DFT results

## a 2-atom Pt cluster on bare wurtzite ZnO(10-10), lowest form found, unreacted with the surface
rev-vdW-DF2 results
remark: the same calculation in r2SCAN+rVV10 missed its lab check; the intact adatom is only metastable
per-atom dissociation energy of the supported cluster into isolated adatoms: 0.52 eV
energy required to detach a single atom from the cluster onto the bare surface as an isolated adatom: 1.04 eV

## Si–O bond cleavage by H$_{3}$PO$_{4}$ in the low-k organosilicate cluster model Si(CH$_{3}$)(OH)$_{2}$-OSiH$_{3}$ in aqueous solution, 6 added explicit waters, c(etchant) = 1 mol/L, along the associative path
ωB97M-V/C-PCM//B3LYP-D4 results
remark: this method missed its lab check
Gibbs free energy barrier at 25 °C (largest rise from the reactants or any preceding minimum): 76.2 kJ mol⁻¹
base-10 logarithm of the per-bond Eyring rate in s⁻¹ at 25 °C and an etchant concentration of 1 mol L⁻¹: -0.6